DFT results

crystal, space group, case, method, remark, result
monoclinic ZrO2, P21/c, "N on O's site next to Nb on Zr's site, charge 0, at a 4-fold site of O, C1 symmetry, atom: the defect's N, with 1 Nb, 3 Zr and 4 O as neighbours", RPBE at r²SCAN's lattice, -, "ωE (stiffest axis, all other atoms clamped) 673 cm^-1"
cleavage of adsorbed CHNH₂ into adsorbed CNH₂ and one H adatom on the Si-terminated (021) face of TiSi₂ in the C49 structure (lattice constants ordered a < c < b), -, -, harmonic transition-state theory on optB88-vdW//rev-vdW-DF2, the same calculation in rev-vdW-DF2 missed its lab check on barriers, "log10(kf/s⁻¹) at 200 °C 5.0; log10(kf/s⁻¹) at 300 °C 6.4; log10(kf/s⁻¹) at 400 °C 7.4; log₁₀(k_−1/s⁻¹), reverse step, per site with θ = 1 for each reacting adsorbate, T = 300 °C 6.7"
hexagonal Zr₅Pb₃Sn, P6₃/mcm, r2SCAN structure, HSE06 + Boltzmann transport with a constant mean free path, the same calculation in r2SCAN missed its lab check; so anisotropic that a polycrystal's value can lie far from the mean, nH(295 K) from the magnitude of the mean Hall coefficient 4.65 ×10²² cm⁻³; μH/λ at 295 K (mean free path λ in nm) 0.570 cm² V⁻¹ s⁻¹
β-ZrF₄(100) surface, -, "reaction Zr(HCOO)3* + F* + HCOOH(g) → Zr(HCOO)4* + HF(g) at a top Zr atom (originally bonded to 6 F), 1.54 nm² cell", RPBE//r²SCAN+rVV10, not checked against measurements; a state may be metastable, reaction energy of ligand uptake 1.33 eV
the reaction Al(hfac)Cl2* → AlCl2* + hfac* on Al-terminated θ-CuAl2(001), -, hfac: hexafluoroacetylacetonate, RPBE//rev-vdW-DF2, this method puts whole depositions too far uphill; the surface itself rearranges, ΔE of reaction with adsorbates at infinite separation -0.18 eV
gas-phase reaction MoO2Br2 + Si(OH)(CH3)(OSiH3)2 → MoO(OSi(CH3)(OSiH3)2)(OH)Br2, -, second reactant: a molecular model of a silanol beside a methyl; surface modeled: a low-k organosilicate, ωB97X-D3(BJ), -, molar activation entropy from infinitely separated reactants along the singlet reaction path at 1 bar and 298 K -220.8 J/(mol K); zero-point energy correction to the activation enthalpy from separated reactants (singlet pathway) -3.6 kJ mol⁻¹
bixbyite In₂O₃, -, "O–Si defect pair (Oᵢ–Si_In), charge 0, spin 1/2, on the In site with 6 O at a mean 2.19 Å, about C1 symmetry, nucleus: In with 6 O at 2.09 to 2.29 Å, 2.25 Å from the atom with the most spin", HSE06, this charge is never the stable one, CQ(¹¹⁵In) -164 MHz; nuclear quadrupole coupling asymmetry η 0.40; spin-up minus spin-down electron count in the atom's Voronoi cell -0.006 electrons; atomic s spin population ρs (PAW sphere) -0.003 electrons; p-projected spin magnetization within the atom's PAW sphere -0.004 electrons; d-orbital spin population in the atom's PAW sphere -0.001 electrons
a single Cu adatom on one layer of pseudomorphic Pd on Ru(0001), -, -, transition-state theory on r²SCAN+rVV10, "not checked against measurements; the added element's arrangement is assumed; only a scale, as the barrier is under 3 kT", k_hop per path along the easiest direction (T = 250 °C) 2.2e+11 s⁻¹; k_hop per path along the easiest direction (T = 400 °C) 3.6e+11 s⁻¹
"loss of one H atom from adsorbed CHCHCHC to the Al/Ir-terminated IrAl(110) surface, leaving CHCHCC* and H*", -, -, harmonic transition-state theory on optB88-vdW//rev-vdW-DF2, the same calculation in rev-vdW-DF2 missed its lab check on barriers, "log10(kf/s⁻¹) at 200 °C 1.0; log10(kf/s⁻¹) at 300 °C 3.1; log10(kf/s⁻¹) at 400 °C 4.6; log₁₀(k_−1/s⁻¹), reverse step, per site with θ = 1 for each reacting adsorbate, T = 300 °C 2.2"
amorphous InGaZnO4 of low density (5.24 g/cm³), -, "O atom (bonded to 1 Ga and 2 Zn; 3.05 Å from the defect) at interstitial H (charge -1; as a hydroxyl; nearest metals Zn at 2.5 Å, In at 2.7 Å, Zn at 2.7 Å, Ga at 3.0 Å and Zn at 3.2 Å)", r2SCAN, "such values missed their lab check; a learned potential made the glass; metals trap two of the electrons, and in HSE06 such forms are almost never as stable as charge +1; includes a lasting rearrangement of the glass; the sign means little, as η is near 1", ¹⁷O quadrupolar coupling constant C_Q 4.79 MHz; asymmetry parameter of the nuclear quadrupole interaction 0.91
zinc-blende GaAs, -, "Ga vacancy, charge -2, spin 1/2, about C3v symmetry, nucleus: Ga with 4 As at 2.45 to 2.48 Å, 2.45 Å from the atom with the most spin, mean of 3 alike", DD-PBE0 on HSE06 geometries, sensitive to the k-mesh, spin-up minus spin-down electron count in the atom's Voronoi cell 0.016 electrons
"near-interfacial V_O defect with one N atom added, a-Al₂O₃ on a-InGaZn₄O₇", -, 0.7 Å into the amorphous Al2O3 from interface 1, r2SCAN, one site in one model; includes a wider rearrangement of the stack; not checked against measurements, "N binding energy at fixed charge state q = +1 (free-atom reference, positive = bound) 3.57 eV; N binding energy at fixed charge state q = 0 (free-atom reference, positive = bound) 5.74 eV"
m-HfO₂, -, Hf-site Gd, r2SCAN, -, "Q_Bader(Gd), q = +1 2.19 e; Q_Bader(Gd), q = -1 2.19 e"
a-InGaZnO (In:Ga:Zn = 1:1:2), -, "Ga atom (bonded to 4 O; 3.65 Å from the defect) at interstitial H (charge +1; as a hydroxyl; nearest metals Zn at 2.5 Å, Zn at 2.6 Å, Zn at 2.6 Å, Zn at 2.9 Å and Zn at 3.0 Å)", HSE06 on r²SCAN geometries, "such values missed their lab check; a learned potential made the glass; includes a lasting rearrangement of the glass; the sign means little, as η is near 1", gallium-71 quadrupolar coupling C_Q -13.3 MHz
the gas-phase reaction SiCl3(CH2CH2CH3) + Si(NH2)4 → Si(NH2)3(NHSiCl2(CH2CH2CH3)) + HCl, -, second reactant: a molecular model of an amino group; surface modeled: silicon nitride, r²SCAN-D4//ωB97X-D3(BJ), not checked against measurements, "TS enthalpy at 298 K relative to separated reactants (singlet pathway, step 2 of 2) -17.0 kJ mol⁻¹"
gas-phase dissociative ionization e⁻ + GeH3Ph → GeH3 + Ph⁺ + 2 e⁻, -, -, PBE0-D3(BJ)//ωB97X-D3(BJ), not checked against measurements, 0 K thermochemical threshold energy 11.86 eV